First-principles data

## formation of CH₃CH₂O* and H* from CH₃CH₂OH* on the Ru(0001) slab with EtCp preadsorbed at a surface density of 1.9 nm⁻², slab area 1.59 × 10⁻¹⁴ cm² per cell
RPBE//rev-vdW-DF2 results
activation barrier for the back reaction starting from separately adsorbed products: 1.32 eV

## gas-phase reaction InH3 + H2O → InH2(OH) + H2
ωB97M(2)//PBE0-D3(BJ) results
remark: not checked against measurements; the barrier from the reactants' complex may be much higher
Δ‡H (one step, 298 K, from separated reactants): 48.8 kJ/mol

## H-covered GaN(0001), reaction GaCH3(g) + H* → GaH(CH3)* (insertion in a surface bond) at a surface Ga atom, H on three top atoms in four, 1.05 nm² cell
rev-vdW-DF2//r2SCAN+rVV10 results
remark: not checked against measurements
pre-reaction adsorption energy, negative when bound: -2.09 eV

## ordered Si₀.₅Ge₀.₅ [F-43m], PKA on the Si sublattice, 11.9 eV transferred to an atom coordinated to 4 Ge, single event, 144 atoms per cell, 0 K, initial momentum along [-1 1 0.2], 43° off the direction to a bonded atom, Si lying 3.9 Å downrange at a lateral offset of 0.5 Å
PBEsol on r2SCAN geometries results
remark: not checked against measurements
maximum potential energy along the trajectory relative to the perfect crystal: 8.55 eV

## second intermediate in the aqueous cleavage of the Si-O bond of Si(OH)3-OSn(OH)3 (a cluster model of a silicate of Sn) by HF2⁻, 3 further explicit waters, etchant at 1 mol/L, associative path; at this point: adduct
ωB97M-V/SMD//B3LYP-D4 results
Wiberg bond index of the Si–O bond to the leaving group: 0.74
IAO atomic charge at the Si centre: 1.89 e
IAO atomic charge on the departing O atom: -1.03 e
Si–F Wiberg index for the newly created bond: 0.49

## the gas-phase ion-pair formation e⁻ + C2HF5 → CF3⁻ + CHF2⁺ + e⁻, parent molecule: pentafluoroethane
r2SCAN-D4//ωB97X-D3(BJ) results
remark: not checked against measurements
thermochemical reaction threshold ΔE(0 K): 11.04 eV

## indium gallium zinc oxide [R3m], point defect Rh_Zn, chemical potentials referenced to the elemental phases
rev-vdW-DF2 with HSE06 band edges results
remark: not checked against measurements
midgap formation energy: 2.63 eV
q minimizing the formation energy E_f(q) at EF = Eg/2 above the VBM: 2 e

## antipolar orthorhombic (Pbca) Hf₀.₅Zr₀.₅O₂ doped with 6.25 cat.% Y, charge-compensated by oxygen vacancies on 1.56% of the O sites, in-plane lattice fixed to the polar phase's (001) plane at -1% biaxial strain, most stable orientation of this phase, one Hf₁₅Zr₁₅Y₂O₆₃ special quasirandom structure
r2SCAN+rVV10 results
effective coordination number (ECN) of Y: 6.4
average bond distance of Y to its bonded neighbors: 2.250 Å
effective coordination number (ECN) of Hf: 6.8
average bond distance of Hf to its bonded neighbors: 2.127 Å
effective coordination number (ECN) of Zr: 6.7
average bond distance of Zr to its bonded neighbors: 2.140 Å